compound  symmetry  functional  result
In4AsP3  P-43m  PET-OMat-S (machine-learned potential)  shear modulus (Hill average) 29.85 GPa; Young's modulus (Hill average) 75.84 GPa; elastic constant C11 81.14 GPa; elastic constant C12 42.07 GPa; elastic constant C44 39.65 GPa; Poisson's ratio (Hill average) 0.271
MgPbSeTe  R3m, no. 160  r2SCAN  lattice constant a 4.247 Å; lattice constant c 21.31 Å